Calculated properties

r2SCAN+D3(BJ)-ATM predicts that NbMo2WTe8 (Pm) (remark: doubtful: it includes the strain energy of another functional's geometry) has a mixing energy relative to NbW3Te8 and NbMo3Te8 in the Pm structure of -0.932 meV/atom.